## cubic Ti4Sr3NaO12 [Im-3m, no. 229]
r2SCAN results
remark: the magnetic order is undecided
largest site-resolved magnetic moment: 0.09 μ_B
magnetization: 0.05 T
abs(P(E_F)): 58 %
E(lowest non-FM order) − E(FM): 1 meV per magnetic atom

## SnV16S24 [P-1]
r2SCAN results
largest site-resolved magnetic moment: 1.79 μ_B
magnetization: 0.00 T

## trigonal HgTi2O [P-3m1, no. 164]
r2SCAN results
remark: the magnetic order is undecided
largest site-resolved magnetic moment: 0.07 μ_B
magnetization: 0.02 T
abs(P(E_F)): 2 %
E(lowest non-FM order) − E(FM): 0.0 meV per magnetic atom

## triclinic IrBa4O7 [P-1, no. 2]
r2SCAN results
largest site-resolved magnetic moment: 1.14 μ_B
magnetization: 0.00 T
E(lowest non-FM order) − E(FM): -18 meV per magnetic atom

## monoclinic Y11W12O48B [Cm, no. 8]
r2SCAN+U results
remark: the magnetic order is undecided
largest site-resolved magnetic moment: 0.43 μ_B
magnetization: 0.00 T
E(lowest non-FM order) − E(FM): 0.0 meV per magnetic atom

## monoclinic W12In11CuO48 [Cm, no. 8]
r2SCAN+U results
remark: the magnetic order is undecided
largest site-resolved magnetic moment: 0.63 μ_B
magnetization: 0.13 T

## rhombohedral CsNi2SiO7As [R-3, no. 148]
HSE06 results
largest site-resolved magnetic moment: 1.74 μ_B
magnetization: 0.00 T
E(lowest non-FM order) − E(FM): -2 meV per magnetic atom

## cubic Ir3Mn [Pm-3m, no. 221]
r2SCAN results
largest site-resolved magnetic moment: 3.41 μ_B
magnetization: 0.00 T
abs(P(E_F)): 0.00 %
E(lowest non-FM order) − E(FM): -40 meV per magnetic atom

## SrNb3O6 [P-6]
r2SCAN results
remark: the magnetic order is undecided
largest site-resolved magnetic moment: 0.08 μ_B
magnetization: 0.02 T
abs(P(E_F)): 24 %

## tetragonal CaBa4O4 [I4/m, no. 87]
r2SCAN results
remark: the magnetic order is undecided
largest site-resolved magnetic moment: 0.03 μ_B
magnetization: 0.05 T
abs(P(E_F)): 31 %

## Ba3VSe5 [I4/mcm]
r2SCAN+D4 results
remark: the magnetic order is undecided
largest site-resolved magnetic moment: 0.97 μ_B
magnetization: 0.04 T

## rhombohedral Co7Y2 [R-3m, no. 166]
r2SCAN results
largest site-resolved magnetic moment: 1.88 μ_B
magnetization: 0.92 T
abs(P(E_F)): 65 %
E(lowest non-FM order) − E(FM): 29 meV per magnetic atom
experiment: Co7Y2 (phase not stated): saturation moment per atom = 0.822 μB

## monoclinic W8Cu7AcO32 [C2, no. 5]
r2SCAN+U results
remark: the magnetic order is undecided
largest site-resolved magnetic moment: 0.73 μ_B
magnetization: 0.13 T
abs(P(E_F)): 100 %
E(lowest non-FM order) − E(FM): 0.0 meV per magnetic atom

## K2V(PO4)2 [C2/m]
r2SCAN+U results
remark: the magnetic order is undecided
largest site-resolved magnetic moment: 0.84 μ_B
magnetization: 0.06 T
E(lowest non-FM order) − E(FM): 0.0 meV per magnetic atom

## monoclinic AlNiO2 [C2/m, no. 12]
r2SCAN results
largest site-resolved magnetic moment: 0.85 μ_B
magnetization: 0.00 T
E(lowest non-FM order) − E(FM): -18 meV per magnetic atom

## hexagonal ordered Sc3In0.5Ga0.5 [P-6m2, no. 187]
r2SCAN results
largest site-resolved magnetic moment: 0.45 μ_B
magnetization: 0.25 T
abs(P(E_F)): 78 %
E(lowest non-FM order) − E(FM): 12 meV per magnetic atom

## orthorhombic NiCu3O6 [Cmmm, no. 65]
r2SCAN results
remark: the magnetic order is undecided
largest site-resolved magnetic moment: 0.95 μ_B
magnetization: 0.26 T
abs(P(E_F)): 7 %
E(lowest non-FM order) − E(FM): -2 meV per magnetic atom

## tetragonal ZnBeFe14 [P4/mmm, no. 123]
r2SCAN results
largest site-resolved magnetic moment: 2.82 μ_B
magnetization: 2.29 T
abs(P(E_F)): 52 %
E(lowest non-FM order) − E(FM): 34 meV per magnetic atom

## orthorhombic NiLa4N2 [Cmcm, no. 63]
r2SCAN results
remark: the magnetic order is undecided
largest site-resolved magnetic moment: 0.05 μ_B
magnetization: 0.04 T
abs(P(E_F)): 9 %

## tetragonal CoCeO4 [I4_1/a, no. 88]
r2SCAN+U results
largest site-resolved magnetic moment: 3.01 μ_B
magnetization: 0.00 T
E(lowest non-FM order) − E(FM): -17 meV per magnetic atom

## triclinic Ti14Mg5Li3Si2O32 [P1, no. 1]
r2SCAN+U results
largest site-resolved magnetic moment: 0.71 μ_B
magnetization: 0.02 T

## tetragonal CoMn3Si6 [P-4c2, no. 116]
r2SCAN results
largest site-resolved magnetic moment: 1.05 μ_B
magnetization: 0.19 T
abs(P(E_F)): 100 %
E(lowest non-FM order) − E(FM): 5 meV per magnetic atom

## rhombohedral ordered MnGe0.75Si0.25 [R3, no. 146]
r2SCAN results
remark: the magnetic order is undecided
largest site-resolved magnetic moment: 2.54 μ_B
magnetization: 1.01 T
abs(P(E_F)): 9 %
E(lowest non-FM order) − E(FM): 3 meV per magnetic atom

## rhombohedral Gd6CmO12 [R-3, no. 148]
r2SCAN results
remark: the magnetic order is undecided
largest site-resolved magnetic moment: 6.83 μ_B
magnetization: 0.00 T
E(lowest non-FM order) − E(FM): -1 meV per magnetic atom